InSi$_{9}$C$_{10}$ (Pm), small pair separation by PBE (remark: doubtful) -> pair association energy (negative favors association) -0.460 eV